Computed values

SiO2 (amorphous, dried, strained and exposed Si, free OH: 1.4/nm²), surface O atom (bonded to 2 Si, and to Zr of the adsorbate; 1.4 Å below the adsorbate-free surface's top heavy atom) beside reacted Zr(NEtMe)4 (split into C9H24N3Zr (on O and Si) and C3H8N (on Si)), coverage 0.69 × 10¹⁴ cm⁻² by r2SCAN+rVV10 (remark: one small patch, and a learned potential made the glass; the surface is metastable, as it has a lower form; other products may be lower) => smallest bonded O–Si distance 1.67 angstrom, longest O–Si bond 1.72 angstrom, length of the O-Zr bond to the adsorbed species 2.58 angstrom